## C_i at the 52.2° Σ75 (3 -4 0)/(2 -11 10) asymmetric GB in RuAl (CsCl type), site ranked 113 of 125 from the most stable by a learned potential, 0.75 solute atoms per nm²
PBEsol results
remark: not checked against measurements
segregation energy from its most stable site in bulk RuAl (negative if bound): 1.22 eV